Simulation summary

Calculations on a (111) slab of MgNi8Zn11Ge4 (P1, #1) with RPBE (remark: on the MgZn3 side of (111), C next to Zn, O to Mg and Zn) yield a RPBE dissociative adsorption energy of CO2 (adjacent fragments) of 0.19 eV. Calculations on a (112) slab of BaPdPtTlIn (P4/nmm, #129) with RPBE (remark: on (112), C next to Pt, O to Ba, In and Pd) yield a RPBE dissociative adsorption energy of CO2 (adjacent fragments) of 0.14 eV. With RPBE, we obtain for a (001) slab of LiV6Cu7 (C2/m, #12) (remark: on (001), C next to Cu, O to Cu and Li) a RPBE dissociative adsorption energy of CO2 (adjacent fragments) of 0.45 eV. With RPBE, we obtain for a (100) slab of Ba2Pd3PtTl2In2 (Pm, #6) (remark: on the first side of (100), C next to Pt, O to Ba and Tl) a RPBE dissociative adsorption energy of CO2 (adjacent fragments) of -0.82 eV.